Calculated properties

When orthorhombic Ru4IrPtNi2Al8 [Fmm2] is calculated with DFT (r2SCAN), the average distance d_avg from Ir to the 14 nearest atoms is 2.743 angstrom.